formula	space group	case	functional	theoretical smallest direct gap [eV]	experimental value
2H-zinc(II) sulfide	-	-	HSE06@PBE	3.219	band gap = 3.91 eV (2H, 2 K, gap at Gamma)
LaY2LuO6	P3m1	(11-20) surface, 7.4 Å film	HSE06@PBE	4.397	-
In2Ga2AlSb5	R3m	(11-20) surface, 9.0 Å film	HSE06 hybrid DFT	1.527	-
InGa3As3Sb	Cm	(010) surface, 10.4 Å film	WC	0.703	-